compound & space group & method & remark & formation energy [eV atom⁻¹] \\
\hline
trigonal NiCo2Si2 & P3m1 & DFT-LDA & - & -0.51 \\
L12 MnZn3 & Pm-3m & DFT-LDA & not the ground state; doubtful & -0.04 \\